| Compound | Case | Method | Remark | Surface stress along the 5.25 Å cell edge (tensile positive) [N/m] | Surface stress in the in-plane direction orthogonal to the 5.25 Å edge of the surface cell (positive values tensile) [N/m] | Absolute shear surface stress along the 5.25 Å lattice vector [N/m] |
|---|---|---|---|---|---|---|
| a free-standing (011) film of 4 cation layers cut from polar orthorhombic (Pca21) Hf0.5Zr0.5O2 | polar axis c, Hf and Zr in alternate planes, with 1 × (OH⁻ added on the positive face and H⁺ added on the negative face) per 37 Å² cell | r2SCAN+rVV10 | not checked against measurements | -0.77 | 3.40 | 0.08 |